Simulation summary

At the r²SCAN level, PtAg6Au12 (R-3, #148) shows a formation enthalpy of -0.04 eV/atom. According to r²SCAN, Mg2NbN3 (C2/m) has a d_NN(Nb–N) of 2.09 angstrom and a d_NN(Mg–N) of 2.16 angstrom. At the r2SCAN+U level, U2(C2O4)F6·2H2O (C2/c) shows a largest sphere-integrated spin magnetic moment of 1.70 μ_B and a total energy of the lowest non-AM ordering minus that of the lowest AM ordering of -0.6 meV per magnetic atom. According to r²SCAN, BaMg2NiIn (P4/mmm) has a maximum ρλ over the transport axes of 36.2 ×10⁻¹⁶ Ω m² and a spin polarization P of the electric current of 33 %. According to r²SCAN, AgTeSeO6 (P-31c, #163) has a mean atoms-in-molecules (AIM) charge on Ag of 0.87 e, a mean atoms-in-molecules (AIM) charge on Te of 3.32 e, a mean atoms-in-molecules (AIM) charge on Se of 2.18 e and a mean atoms-in-molecules (AIM) charge on O of -1.06 e. According to r2SCAN+rVV10, Fr3Sb (P6_3/mmc, #194) has an imaginary part of the interband dielectric function at 3 eV of 7.1 and an imaginary part of the interband dielectric function at 5 eV of 2.9. At the r²SCAN level, CaCuAgGe2 (I-4m2, #119) shows a mean Bader atomic volume of calcium of 14.1 Å^3, a mean Bader atomic volume of copper of 15.9 Å^3, a mean Bader atomic volume of silver of 20.3 Å^3 and a mean Bader atomic volume of germanium of 22.0 Å^3. At the r²SCAN level, FrIrO3 (P6_3/mmc, #194) shows a ratio of absorption cross-section to particle volume for a small sphere suspended in water at wavelengths of 400 to 700 nm of 8.9 μm²/μm³ and a ratio of absorption cross-section to particle volume for a small sphere suspended in water at wavelengths of 700 to 1350 nm of 16 μm²/μm³. According to r²SCAN, Ce2WMoN6 (P2_1/c, #14) has a Ce 5d orbital occupancy per atom of 1.4, a cerium 5d band centre (filled states only, Fermi level at zero) of -4.37 eV, a Ce 4f orbital occupancy per atom of 1.0, a cerium 4f band centre (filled states only, Fermi level at zero) of -1.80 eV, a W 5d orbital occupancy per atom of 3.5 and a tungsten 5d band centre (filled states only, Fermi level at zero) of -4.99 eV. At the r²SCAN level, YMgTl (P-62m, #189) shows an intraband plasma frequency of 1.43 eV, a r.m.s. Fermi speed of 4.58 ×10⁵ m/s, a ρ·λ of 117 ×10⁻¹⁶ Ω m², a minimum unscreened plasma frequency of 1.09 eV, a maximum plasma frequency of 1.93 eV and a resistivity scaling figure of merit ρλ for the best axis of 66.4 ×10⁻¹⁶ Ω m². At the r²SCAN level, La3Cu3Al8 (Immm) shows a mean Bader atomic volume of lanthanum of 22.7 Å^3, a mean Bader atomic volume of copper of 21.2 Å^3 and a mean Bader atomic volume of aluminum of 18.4 Å^3. At the r²SCAN level, RbScO2 (R-3m, #166) shows a mean atoms-in-molecules (AIM) charge on Rb of 0.81 e, a mean atoms-in-molecules (AIM) charge on Sc of 2.07 e and a mean atoms-in-molecules (AIM) charge on O of -1.44 e. According to r2SCAN+rVV10, KTl2BSe3 (P2_1/m, #11) has an electron density-of-states effective mass of 0.98 m0, a CB effective density of states at room temperature of 2.4e+19 cm^-3, a CB1–CB2 separation of 0.39 eV, an effective mass of a hole (m*_h) of 0.55 m0, a valence band DOS mass of 0.83 m0 and an effective valence band density of states (300 K) of 1.9e+19 cm^-3. According to r2SCAN+U, CoGaTeO6 (C2/c, #15) has a mean Bader atomic volume of cobalt of 8.1 Å^3, a mean Bader atomic volume of gallium of 6.8 Å^3, a mean Bader atomic volume of tellurium of 8.4 Å^3 and a mean Bader atomic volume of oxygen of 11.8 Å^3. At the r²SCAN level, Ti5MnRu4 (P4/mmm, #123) shows an intraband plasma frequency of 4.08 eV, a r.m.s. Fermi speed of 5.28 ×10⁵ m/s, a ρ·λ of 17.2 ×10⁻¹⁶ Ω m², a minimum unscreened plasma frequency of 3.32 eV, a maximum plasma frequency of 4.41 eV and a resistivity scaling figure of merit ρλ for the best axis of 14.6 ×10⁻¹⁶ Ω m². At the r²SCAN level, CsAcO2 (P6_3/mmc, #194) shows a V/N of 22.8 Å³/atom. At the r²SCAN level, SrMg3Ag (P2_1/m, #11) shows a lightness in the CIE L*a*b* color space of 88, a CIE a* of 1, a b* of 1 and a C* (CIELAB color) of 1. According to r²SCAN, Sc3Cu4Si4 (Immm, #71) has a ħω_p (intraband, unscreened) of 3.61 eV, a lowest principal unscreened plasma frequency of 2.31 eV, a lowest plasmon energy of 15.92 eV, a solar absorptance of an opaque sample of 45 %, a T_vis of a 10 nm film of 36 % and a width of the photon-energy range with hyperbolic dispersion of 0.00 eV. At the r²SCAN level, MgZrRh (Pnma, #62) shows a spectral reflectance R(λ) at 450 nm of 47 %, a spectral reflectance R(λ) at 550 nm of 50 %, a spectral reflectance R(λ) at 633 nm of 48 % and a spectral reflectance R(λ) at 650 nm of 49 %. According to r2SCAN+U, Cs5Fe3O6 (P2_12_12_1, #19) has a formation enthalpy of -1.56 eV/atom. According to r²SCAN, Ti5NbIn6 (Immm, #71) has an elastic constant C44 of 82.7 GPa, an elastic constant C55 of 79.9 GPa and an elastic constant C66 of 83.1 GPa. According to r2SCAN+rVV10, CdI2-type TiTe2 has a lightness in the CIE L*a*b* color space of 66, a CIE a* of -1, a b* of -3 and a C* (CIELAB color) of 3. According to r²SCAN, Mg2Pt4ZnSi3 (P-4m2) has a formation enthalpy of -0.68 eV/atom. At the r2SCAN+U level, ZnNiF4 (Cmmm) shows a mean local plus induced spin moment per Ni atom of 2 μ_B.